First-principles data

In2Al2BAs3P2 (space group Cm) was studied in r2SCAN, where its mean electron effective mass equals 0.39 m_e.
SrScAgSe3 (space group Cmcm) was studied in r2SCAN, where its mean electron effective mass equals 0.79 m_e.